We ran r2SCAN on HSE06 geometries on the Hf_Y–Hf_Y complex in cubic yttrium sesquioxide (charge -1, spin 1/2, on the Y site with 6 O at a mean 2.28 Å and the Y site with 6 O at a mean 2.28 Å, about C1 symmetry, nucleus: Y with 6 O at 2.27 to 2.39 Å, with the most spin) (remark: hardly checked against measurements for such a metal; the orbital term is left out, and may be large; the isotropic part lacks core polarization) and found that its ⁸⁹Y isotropic hyperfine coupling constant is -33.9 MHz and its ⁸⁹Y uniaxial hyperfine constant (A∥ − a_iso)/2 is -4.09 MHz.